DFT results

With r2SCAN+rVV10, we obtain for tetragonal GdZn8In14AlSn8Sb32 in P-4 (remark: the magnetic order is undecided) a net magnetization of 0.11 μ_B/atom.

With r2SCAN+rVV10, we obtain for Ag2MgCl4 in Fd-3m a net magnetization of 0.00 μ_B/atom.